DFT results

orthorhombic Ti4ON4(001) surface (space group Cmcm, No. 63) by r2SCAN => work function Φ 4.11 eV
monoclinic ScSe2 (space group C2/m, No. 12) by r2SCAN => formation energy per atom -1.58 eV per atom
monoclinic Cs2CoFe2O6 (space group Cm, No. 8) by HSE06 => formation energy per atom -1.55 eV per atom
Sc3AsSe6 (space group Cm) by r2SCAN+rVV10 => density ρ 4.63 g/cm3, signed distance to the hull of all other phases (positive above) 108 meV per atom, atomisation energy per atom 4.60 eV per atom
orthorhombic YMgCu4 (space group Cmmm, No. 65) by r2SCAN => bulk modulus B 96 GPa
tetragonal BaCu2O3 (space group I4_1/amd, No. 141) by HSE06 => calculated direct band gap 2.76 eV, density ρ 5.99 g/cm3, signed distance to the hull of all other phases (positive above) 37 meV per atom
monoclinic BiNbO4 (space group P2_1, No. 4) by r2SCAN => density ρ 5.78 g/cm3, atomisation energy per atom 5.51 eV per atom [lab value: BiNbO4 (phase not stated): density 7.297 g/cm³ (from XRD lattice parameters)]
BaTmFe2O5 (space group Pmma) by r2SCAN+U => formation energy per atom -2.63 eV per atom
monoclinic Nd2Zr3N3 (space group P2_1/m, No. 11), no spin by r2SCAN => cell volume per atom 17.5 Å3/atom
gamma-CuBr (space group F-43m, No. 216) by derived from VASP (r2SCAN) and from the RPA on formation and cohesion (on r2SCAN's orbitals) => RPA correction to the DFT formation energy -0.12 eV per atom
Ta6WBi (space group Pm-3) by r2SCAN => formation energy per atom 0.09 eV per atom
tetragonal Sr2TaWO6 (space group I4/m, No. 87) by r2SCAN => formation energy per atom -2.88 eV per atom
hexagonal NiHf2GeTe5 (space group P6_3/mmc, No. 194) by r2SCAN+rVV10 => density ρ 8.00 g/cm3, signed distance to the hull of all other phases (positive above) 351 meV per atom, atomisation energy per atom 4.25 eV per atom, Fermi-level density of states 0.61 per eV per atom
trigonal TiGeMoS4 (space group P321, No. 150) by r2SCAN+rVV10 => density ρ 4.16 g/cm3, signed distance to the hull of all other phases (positive above) 94 meV per atom, atomisation energy per atom 4.88 eV per atom, Fermi-level density of states 0.17 per eV per atom
tetragonal SiSe2 (space group P4_2/nmc, No. 137), no spin by r2SCAN+rVV10 => formation energy per atom -0.45 eV per atom [lab value: SiSe2 (phase not stated): formation enthalpy -177.6 kJ/mol (single crystal, 298.15 K, fluorine combustion calorimetry)]
hexagonal Cu3FeRh4O9 (space group P-6m2, No. 187) by r2SCAN+U+rVV10 => stabilisation energy of the lowest-energy order found (collinear or non-collinear) with respect to the candidate's own magnetic order 21.9 meV per magnetic atom
Pd13Te2 (space group P-1) by r2SCAN => shear modulus μ 30 GPa, Young's modulus of elasticity 84 GPa
monoclinic Sr5VSb4 (space group C2, No. 5) by r2SCAN => density ρ 4.78 g/cm3, signed distance to the hull of all other phases (positive above) 51 meV per atom, atomisation energy per atom 3.46 eV per atom
monoclinic GaTi4SbO12(301) surface (space group P2/m, No. 10) by r2SCAN => E_surf 0.88 J m-2
orthorhombic Ga2SiTe5 (space group Pmmn, No. 59) by r2SCAN+rVV10 => calculated energy gap 0.06 eV
rhombohedral Hf2VN4 (space group R3m, No. 160) by r2SCAN => calculated energy gap 0.00 eV
cubic Fe3Pd4Al8 (space group Pm-3m, No. 221) by r2SCAN => density ρ 6.38 g/cm3, signed distance to the hull of all other phases (positive above) 30 meV per atom, atomisation energy per atom 4.53 eV per atom, Fermi-level density of states 0.29 per eV per atom
rhombohedral Ni2HfZrS6 (space group R-3m, No. 166) by r2SCAN+rVV10 => magnetization M 0.00 μB per atom
tetragonal SrAu4S3 (space group I4/m, No. 87) by r2SCAN => formation energy per atom -0.61 eV per atom